Crystal & Case & Functional & Shortest Cr–O separation, defect charge -2 [Å] \\
\hline
trigonal YOF & Cr interstitial defect & HSE06 & 2.19 \\